crystal  symmetry  case  theory  lowest zone-center optical phonon frequency (negative if imaginary) [cm⁻¹]
orthorhombic ordered Sn0.5Ge0.5S2  Cmmm  -  SevenNet-0 (machine-learned potential)  -68.05
trigonal W2HfSiC4  P3m1  -  PBEsol  68.03
trigonal ordered Rb0.5Na0.5ZnP  P-3m1  -  PBEsol  60.60
orthorhombic Ca2PF  Pmmn  (001) biaxial strain, ε = +2%  HSE06  90.49
Ag3Cd  Pm-3m  on the lattice of Ag3In  PET-OMat-S (machine-learned potential)  89.59
CdHfSb  P4/nmm  on the lattice of ZnHfSb  PBEsol  77.06
hexagonal CaBa2Cl6  P-62m  -  PBE0-1/3+SOC  61.78
Zr2TaN3  Immm  -  HSE06  58.99